r2SCAN ΔSCF predicts that an O atom (neighbours Ga at 1.83 Å (which has 4 O), Zn at 1.90 Å (4 O), In at 2.15 Å (5 O); 3.08 Å from the defect) at interstitial H (charge -1; as H on metal; nearest metals Zn at 1.6 Å, Zn at 1.8 Å, Zn at 3.0 Å, Zn at 3.6 Å and Ga at 3.7 Å) in amorphous mixed oxide of indium, gallium and zinc in the atomic proportions 3:1:2 (remark: not checked against measurements; a learned potential made the glass; usually not the lowest form at this charge; includes a lasting rearrangement of the glass; without the cell's charged background, about 0.2 eV higher per unit of positive charge) has an O 1s XPS binding energy shift vs. the mean over O atoms in the defect-free film of 0.20 eV. r2SCAN+rVV10 predicts that the band of the rock of CH2 bonded to C and Zn (one mode per cell) at the reacting site after the step ZnEt2 → ZnEt* + Et* on clean Ru(0001) (slab model with a cell area of 1.0 nm²) (remark: the product may have lower forms) has a share of the assigned vibration in the band of 74 %. LAK on r2SCAN geometries predicts that an In atom (bonded to 5 O; 3.14 Å from the defect) at interstitial H (charge -1; as a hydroxyl; nearest metals Ga at 2.4 Å, Ga at 2.8 Å, Zn at 2.8 Å, In at 2.9 Å and In at 3.1 Å) in amorphous mixed oxide of indium, gallium and zinc in the atomic proportions 2:3:1 (remark: such values missed their lab check, which had only other elements; a learned potential made the glass; it may ionize in a larger cell; metals trap two of the electrons, and in HSE06 such forms are almost never as stable as charge +1; includes a lasting rearrangement of the glass) has a C_Q(¹¹⁵In) of 127 MHz. r2SCAN+rVV10 gives an O atom (bonded to C; O-C 1.14 Å) of intact adsorbed Mo(CO)6 on pristine C54 TiSi2(001) (adsorption density 0.64 nm⁻²) (remark: the thin slab distorts; the surface is metastable, as it has a lower form; at best metastable, as a reacted form is lower) a vertical distance above the highest heavy atom of the adsorbate-free surface of 4.0 angstrom. DFT-r2SCAN predicts that the Mo interstitial (Mo_i) in wurtzite GaN (P6_3mc, No. 186) (in the most stable geometry along its diffusion pathway) (remark: the supercell may bias an open shell's anisotropy; not checked against measurements) has a lowest eigenvalue of the elastic dipole tensor in charge state +3, with the Fermi level at the VBM (positive for lattice expansion) of 16.2 eV, a middle of the three eigenvalues of the elastic dipole P, charge state q = +3, Fermi level pinned at the VBM, P > 0 for expansion of 28.1 eV and a largest principal value of the elastic dipole tensor in charge state +3 with the Fermi level at the VBM (positive for lattice expansion) of 29.3 eV. TASK gives an N vacancy with added F near the interface of Si3N4 on the polar faces of GaN (1.5 Å inside the a-Si3N4 layer, measured from interface 1 with the Ga-face (0001) of GaN) (remark: one site in one model; one charge is only metastable; the glass itself may hold the carrier; the defect moves or rebonds away from this site; the same calculation in HSE06 missed its lab check) a +1/0 trap level above the GaN valence band edge of 0.53 eV. PBEsol ΔSCF on r2SCAN+rVV10 geometries predicts that a surface O atom (bonded to Cu, and to C of the adsorbate; 1.3 Å above the adsorbate-free surface's top heavy atom) beside reacted 1,3-dimethylimidazol-2-ylidene (turned into C5H8N2O (with O from the slab, with no bond to the surface)) on bare Cu2O(111) surface (adsorption density 0.81 nm⁻²) (remark: its lab check passed, but had no case like this; another termination may be more stable; the surface is metastable, as it has a lower form; includes a rearrangement of the slab; other products may be lower) has a binding energy Eb of the oxygen 1s level with respect to the vacuum level of the surface without adsorbates (calibrated to one measured line) of 537.42 eV and an O 1s binding energy shift relative to the substrate peak of 1.41 eV. DFT-r2SCAN gives an O vacancy with one H 3.5 Å away (charge 0; as H on metal; the missing O was bonded to 1 In, 1 Ga and 2 Zn; the metals nearest to the vacant site are In at 1.7 Å, In at 2.2 Å, In at 2.3 Å, Zn at 2.9 Å and Ga at 3.4 Å) in amorphous mixed oxide of indium, gallium and zinc in the atomic proportions 4:2:3 (remark: not checked against measurements; a learned potential made the glass; this form is never the stable one in HSE06) a second-moment width √M2 of the full In, Ga and H ESR hyperfine envelope of 238.7 mT, a square root of the second central moment of the full EPR spectrum due to In, Ga and H hyperfine interactions without the nucleus contributing most of 58.2 mT and a spin participation ratio (as a fraction of a cell of about 170 atoms) of 0.063. DFT-r2SCAN gives Ge3N4 (P6_3/m, No. 176) (β-Si3N4 type, pure shear stress on the (0001) plane in the [-12-10] direction) a separation of the germanium–nitrogen neighbours most extended by the load when sheared to 0% strain of 1.836 angstrom, a separation of the germanium–nitrogen neighbours most extended by the load when sheared to 1.4% strain of 1.836 angstrom, a separation of the germanium–nitrogen neighbours most extended by the load when sheared to 3.5% strain of 1.837 angstrom, a separation of the germanium–nitrogen neighbours most extended by the load when sheared to 7% strain of 1.839 angstrom, a separation of the germanium–nitrogen neighbours most extended by the load when sheared to 10.5% strain of 1.841 angstrom and a separation of the germanium–nitrogen neighbours most extended by the load when sheared to 14% strain of 1.847 angstrom. r2SCAN on HSE06 geometries gives a Ga vacancy next to S on the O site (V_Ga–S_O) in β-Ga2O3 (C2/m, No. 12) (charge 0, spin 1/2, on the Ga site with 4 O at a mean 1.84 Å and the O site with 3 Ga at a mean 1.87 Å, about C1 symmetry, nucleus: O with 3 Ga at 1.83 to 1.99 Å, 3.14 Å from the atom with the most spin) (remark: a lower, rearranged state exists; in a test radical the isotropic part was over 25% off the all-electron value) an isotropic hyperfine interaction with the oxygen-17 nucleus of -5.83 MHz and an A_dip(¹⁷O) (A∥ = A_iso + 2A_dip) of -4.22 MHz. B3LYP-D4/C-PCM predicts that the first transition state in the aqueous cleavage of the Si-H bond of SiH(GeH3)(OH)-H (a cluster model of SiGe) by OH⁻ (3 further explicit waters, etchant at 1 mol/L, associative path; at this point: Si-O forms) has a distance between the central Si and the leaving H of 1.501 angstrom, a magnitude of the imaginary vibrational frequency of 56 cm-1, a forming Si–O bond distance of 2.696 angstrom and an attack angle relative to the bond to the leaving group of 178 °. r2SCAN molecular dynamics predicts that one impact of a neutral 25 eV Ar atom on β-Si3N4(0001) with 6.0 NH2 and 6.0 NH groups per nm², F-substituted at 4.0 NH2 sites per nm² (normal incidence, aimed 0.1 Å from the highest Si atom, on a line passing 0.54 Å from H 0.8 Å above the top and 0.95 Å from N at the top, slab at 0 K, depth measured below the host's highest atom, negative above it) (remark: the total energy wasn't well conserved; one trajectory, not a mean) has a ΔPE at 45.4 fs of 14.33 eV, a ΔPE at 46.9 fs of 14.93 eV, a ΔPE at 86.9 fs of 11.94 eV, a ΔPE at 102.6 fs of 11.84 eV, a ΔPE at 117 fs of 9.41 eV and a ΔPE at 144 fs of 9.08 eV. transition-state theory on r2SCAN+rVV10 predicts that a single Re adatom at a B step (with a triangular microfacet) of Re(0001) (remark: this method missed its lab check on barriers) has a rate constant k(25 °C) per path for terrace hops of 7200 s⁻¹, a rate constant k(100 °C) per path for terrace hops of 370000 s⁻¹, a rate constant k(250 °C) per path for terrace hops of 3.4e+07 s⁻¹ and a rate constant k(400 °C) per path for terrace hops of 4.1e+08 s⁻¹. DFT-PBEsol predicts that the band of the O-H stretch of weakly hydrogen-bonded OH bonded to Al (one mode per cell) at the reacting site after the step O-H* + Hf(NMe2)4 → O-Hf(NMe2)3* + HNMe2 on AlN(10-10) slab with a single H adsorbed on every top-layer N and a single OH on every top-layer Al (slab model with a cell area of 0.9 nm²) (remark: the product may have lower forms) has a d_avg of the bonds involved in the stretching mode of 0.973 angstrom. rev-vdW-DF2 gives the TS for inward diffusion of O at W(100) (1.2 × 10¹⁴ O atoms/cm², between the preferred subsurface site in the top 2.15 Å and the preferred site 2.15–4.3 Å deep) a maximum displacement of the host atoms of 0.45 angstrom and a strain energy in the host matrix of 1.78 eV. DFT-r2SCAN gives an La atom occupying an Mo site in amorphous MoN (site-averaged) (remark: not checked against measurements; a learned potential made the glass; some hops end in hardly any well; only 1 site gave a value; sites were chosen for an easy hop of the host's atom) an energy barrier for hopping into an adjacent Mo vacancy of 0.20 eV and an Ea(vacancy hop) − Ea(Mo self-hop), from barrier difference minus vacancy binding of -2.17 eV. LAK on r2SCAN geometries gives an O atom (bonded to 1 Ga and 2 Zn; 3.01 Å from the defect) at an O vacancy with one H 4.1 Å away (charge -1; as H on metal; the missing O was bonded to 2 Ga and 1 Zn; the metals nearest to the vacant site are Zn at 1.3 Å, Ga at 1.4 Å, Ga at 2.5 Å, Ga at 3.3 Å and Ga at 3.7 Å) in amorphous Ga-Zn oxide (Ga:Zn = 2:1) (remark: such values missed their lab check; a learned potential made the glass; metals trap two of the electrons; includes a lasting rearrangement of the glass) a ¹⁷O quadrupole coupling constant (C_Q) of 4.01 MHz. RPBE on r2SCAN geometries predicts that Zn diffusion by exchange with a vacancy in WC (P-6m2, No. 187) (substitutional on the C site, paired with V_C) (remark: the same calculation in r2SCAN missed its lab check) has an activation energy of diffusion at a fixed vacancy concentration of 2.35 eV. optB88-vdW//rev-vdW-DF2 predicts that the dissociation of adsorbed H2O2 into adsorbed OOH and H on the Ir(111) surface precovered with 1.9 MeCp ligands per nm² (periodic surface cell of 1.61 square nanometres) (remark: the same calculation in rev-vdW-DF2 missed its lab check on clean surfaces' barriers; an adsorbed state may be short-lived) has a reverse activation barrier from the separately adsorbed products of 0.70 eV. DFT-r2SCAN predicts that rhodium interstitial in amorphous MgSiO3 (charge state q = +1, electron chemical potential at midgap, average over the cells' most stable sites) (remark: not checked against measurements; a learned potential made the glass; the glass settled further in some cells) has an incorporation energy with respect to bulk Rh of 2.62 eV and a solution energy relative to a free Rh atom of -2.79 eV. r2SCAN + one-dimensional multiphonon theory with HSE06 coupling gives the H interstitial next to the C self-interstitial (H_i–C_i) in 4H-SiC (net magnetization 0 μB (q = +1), 1 μB (q = 0)) (remark: depends on where the coupling is taken; such values missed their lab check badly, and real capture can be far faster) a σp (direct multiphonon, 300 K, q = 0) of 9.7e-18 cm². ωB97M-V/C-PCM//B3LYP-D4 predicts that the aqueous cleavage of the Si-O bond of Si(C6H5)(OH)2-OSiH3 (a cluster model of a low-k film or a silane's monolayer) by H3PO4 (microsolvated by 3 extra waters, 1 mol/L etchant, associative route) (remark: this method missed its lab check; in ωB97M-V/SMD it lies below a neighboring minimum, so is no barrier from that side) has a ΔG‡(TS1) vs. separated reactants (Si–O formation, 25 °C) of 45.1 kJ mol⁻¹. a mean-field microkinetic model on r2SCAN+rVV10//rev-vdW-DF2 (worse than guessing on published processes) gives ABC-type thermal ALD of Rh on Rh(211) (A = Rh(EtCp)(cod), B = O2, C = H2) (doses: 10 Pa for 2 s then 100 Pa for 10 s then 100 Pa for 10 s, with 5 s purges, cod: 1,5-cyclooctadiene) (remark: this model missed its lab check; every site acts as a step edge in the model; the precursor already loosens a ligand as it lands; the model has no sink for the precursor's carbon, so any that stays limits growth; saturation is unsure, as dense layers rebuild the surface; the slab's lower magnetic state isn't used; self-limited growth) a net Rh growth per cycle at 200 °C of 1.2 atoms/nm², a net Rh growth per cycle at 300 °C of 1.4 atoms/nm² and a net Rh growth per cycle at 400 °C of 1.3 atoms/nm². DFT-r2SCAN gives a Zn atom (bonded to 4 O; 3.87 Å from the defect) at an O vacancy holding two H (charge 0; as one H on metal and a hydroxyl; the missing O was bonded to 3 In; nearest metals In at 2.0 Å, In at 2.2 Å, In at 2.3 Å, Zn at 3.0 Å and In at 3.2 Å) in am-InGaZnO4 (remark: such values missed their lab check; a learned potential made the glass; includes a lasting rearrangement of the glass) a ⁶⁷Zn quadrupole coupling constant (C_Q) of 30.5 MHz and a quadrupolar asymmetry parameter ηQ of 0.41.